Simulation summary

With LAK on r2SCAN geometries, we obtain for an O atom (bonded to 3 Ga; 2.76 Å from the defect) at an O vacancy holding one H (charge -1; as H on metal; the missing O was bonded to 1 In, 1 Ga and 2 Zn; nearest metals Zn at 1.9 Å, Ga at 1.9 Å, In at 2.3 Å, Zn at 2.4 Å and Ga at 3.5 Å) in amorphous InGaZnO4 of low density (5.53 g/cm³) (remark: such values missed their lab check; a learned potential made the glass; it may ionize in a larger cell; metals trap two of the electrons, and in HSE06 such forms are almost never as stable as charge +1) a C_Q(¹⁷O) of 5.07 MHz.